1. Cu (Fm-3m), cleavage through a sheet of Mn on Cu sites in the (111) plane, 18.09 Mn per nm² or 1 per primitive cell of the plane, neutral cell, cut between atomic planes 2.06 Å apart: r²SCAN traction at a rigid opening displacement of 0.25 Å 19.4 GPa, traction at a rigid opening displacement of 0.45 Å 23.7 GPa, traction at a rigid opening displacement of 0.5 Å 23.8 GPa, traction at a rigid opening displacement of 0.65 Å 23.0 GPa, traction at a rigid opening displacement of 0.9 Å 19.5 GPa, traction at a rigid opening displacement of 1.4 Å 11.7 GPa
2. iridium (Ir) (Fm-3m), (111) cleavage through a layer of substitutional Ge on Ir sites, 3.91 Ge atoms/nm² (1 per 4 primitive surface cells), charge-neutral supercell, cleaved between atomic layers 2.22 Å apart: r²SCAN traction at a rigid opening displacement of 0.25 Å 32.2 GPa, traction at a rigid opening displacement of 0.45 Å 36.6 GPa, traction at a rigid opening displacement of 0.65 Å 33.3 GPa, traction at a rigid opening displacement of 0.9 Å 26.1 GPa, traction at a rigid opening displacement of 1.4 Å 13.4 GPa, traction at a rigid opening displacement of 2.2 Å 3.91 GPa
3. titanium nitride (TiN) (Fm-3m), (100) cleavage through a layer of substitutional Nb on Ti sites, Nb coverage 2.79 nm⁻², i.e. 1 per 4 surface primitive cells, neutral supercell, 2.12 Å interplanar spacing at the cut, both fracture faces terminated by Ti and N: r²SCAN traction at a rigid opening displacement of 0.25 Å 30.0 GPa, traction at a rigid opening displacement of 0.38 Å 32.5 GPa, traction at a rigid opening displacement of 0.45 Å 32.1 GPa, traction at a rigid opening displacement of 0.65 Å 27.4 GPa, traction at a rigid opening displacement of 0.9 Å 19.2 GPa, traction at a rigid opening displacement of 1.4 Å 7.61 GPa
4. cobalt (Co) (P6_3/mmc), (0001) cleavage through a layer of substitutional La on Co sites, 4.78 La atoms/nm² (1 per 4 primitive surface cells), charge-neutral supercell, cleaved between atomic layers 1.98 Å apart: GGA-PBEsol traction at a rigid opening displacement of 0.25 Å 17.8 GPa, traction at a rigid opening displacement of 0.45 Å 23.3 GPa, traction at a rigid opening displacement of 0.6 Å 24.1 GPa, traction at a rigid opening displacement of 0.65 Å 24.1 GPa, traction at a rigid opening displacement of 0.9 Å 21.8 GPa, traction at a rigid opening displacement of 1.4 Å 14.3 GPa